Calculated properties

TaSSe in P-6m2
functional: PBE
remark: doubtful: it includes the strain energy of another functional's geometry
relative energy E$_{rel}$ (reference: P63mc ordering): 5.244 meV atom⁻¹

WSeTe in P$\bar{3}$m1, No. 164, P$\bar{3}$m1 ordering, 10% unlike pairs
functional: PET-OMat-S+D3(BJ) (machine-learned potential)
relative energy E$_{rel}$ (reference: P63mc ordering): 3.682 meV atom⁻¹